Computed values

Compound	System	Functional	Remark	Result
reaction Ni(Me-amd)* + H* → Ni* + HMe-amd* on Ni/Si-terminated NiSi(010) (axes b < a < c)	HMe-amd: N,N'-dimethylacetamidine, Me-amd: N,N'-dimethylacetamidinate	rev-vdW-DF2	this method puts whole depositions too far uphill	reaction energy (each species adsorbed separately) 0.24 eV
aqueous cleavage of the Si-H bond of Si(OSiH3)(SiH3)2-H (a cluster model of silicon's native oxide) by acid hydrolysis with H3O⁺	3 more waters included explicitly, 1 mol dm⁻³ etchant, proceeds directly with no adduct	r2SCAN-D4/SMD//B3LYP-D4	this method missed its lab check; a structure keeps a stray imaginary mode; probably too high, as the hydronium must stay beside the bond	Gibbs energy of the transition state relative to the separated reactants (Si-O forms, Si-H breaks and 3 H transfers, 25 °C) 111.7 kJ/mol